Simulation summary

* MgAuInSe2 [P21/m]: r2SCAN+rVV10 density 7.09 g/cc, ΔE vs. competing phases 42 meV atom⁻¹, E_coh per atom 3.55 eV/atom, electronic DOS g(E_F) 0.07 per eV per atom